First-principles data

CH₂C(CH₂)OH* on Ir(111) was studied in rev-vdW-DF2, where its shortest adsorbate-to-substrate C–Ir bond distance equals 2.18 angstrom, its longest C-H bond length in the adsorbate equals 1.10 angstrom, its C–C bond length in the adsorbate equals 1.44 angstrom, its C-O bond length of the adsorbed species equals 1.35 angstrom and its O-H bond length of the adsorbed species equals 0.98 angstrom.